Simulation summary

NbCd3 in Pm-3m / two-component LDA / positron lifetime in the perfect crystal: 145 ps
400 °C-annealed InAs with a GaAs content of 47% and zinc doping of 10^18.5 cm⁻³ (growth conditions: 850 °C, anion share 0.6, 10^−1 bar hydrogen) / HSE (33% exact exchange) with PBEsol spin-orbit shift / acceptor level: 0.0198 eV
Si: silicon with 1 C, 2 O and 1 H added, and 1 Si removed, structure 3ab618 / our DFT code (PBEsol) / energy from the start: 0.26 eV
VRh3 (221) in Pm-3m / r2SCAN+rVV10 / surface energy: 3.10 J/m²
BP with 10^17 beryllium dopant atoms per cubic centimetre, synthesized at 1100 °C with the anion share set to 0.5 / HSE (25% exact exchange, 33% in cubic BN) / acceptor level: 0.0820 eV
Mg2Pt (111) in Fddd / r²SCAN / work function: 3.65 eV
K2TiS3 in C2/c, interstitial H / the study of a defect (r2SCAN+rVV10, against HSE06's band edges, with one trapped carrier's self-interaction removed) / defect's formation energy in mid-gap, under the growth that favours it: 1.15 eV
GaIn3Sb4 (strain: −2%) / VASP (HSE06, coarse mesh) / radiative coefficient B: 1.07 10⁻¹⁰ cm³/s / log10 of the direct electron Auger coefficient Cn: -26.71 cm⁶/s / height of the lowest X or L valley: 0.174 eV
ZnTe, doped with 10^17.75 cm⁻³ P, grown at 1000 °C with anion share 0.5 / HSE (33% exact exchange) defect energies in mass action (remark: in holes, at the solubility limit) / log10 of the doping limit per cm³: 19.28
Pt3Sn overlayer on Re-covered Ir(111) held at 150 °C / RPBE harmonic vibrations / M-CO stretch of atop CO: 421 cm⁻¹ / C-O stretch of atop CO: 2051 cm⁻¹
SnSe with 10^20.3 sodium dopant atoms per cubic centimetre, synthesized at 700 °C with the anion share set to 1 / HSE (33% exact exchange) defect energies in mass action / log10 of the holes per cm³: 20.30 / supersaturation: 0.0858 eV
Sn2OIF (021) in Cmme / band alignment (HSE06, as a correction to r2SCAN+rVV10) / limiting barrier from InP by HSE06: 0.32 eV / barrier for electrons from InP by HSE06: 0.38 eV / barrier for holes from InP by HSE06: 0.32 eV
NV (charge state −1, cap = 2 × Sn, side = C) in zinc-blende SiC with strain components (+2%, −1.3%, −2%) / our DFT code (PBE, 216 sites) / zero-field splitting D: 654.4 MHz / rhombic splitting E: 275 MHz / contact coupling a of ¹³C at C1: 48.6 MHz
Ag2Cd3Cl8 in R-3m / r2SCAN+rVV10 / formation energy: -1.10 eV per atom
Te–Al complex in a silicon layer with a thickness of 2 µm and a doping concentration of 1.2×10^15 cm^-3 / VASP (PBE, full mesh) / first level above the valence edge: 0.866 eV / last level's depth under the conduction edge: 0.288 eV / log10 of the dark current: -20.0 A/cm²
SrPtBe in P213 / r2SCAN+rVV10 / magnetic moment: 0.00 μB per atom